TPSS run on GaBNP (space group P3m1, no. 156) finished: volume = 11.9 Å³ per atom
PET-OMat-S (machine-learned potential) run on ordered Sc0.5In0.5N (space group R3m, no. 160) finished: formation energy = -0.81 eV/atom